{"compound": "HgI2", "system": "sheet", "method": "BEEF-vdW", "E_vac − E_VBM [eV]": 6.66}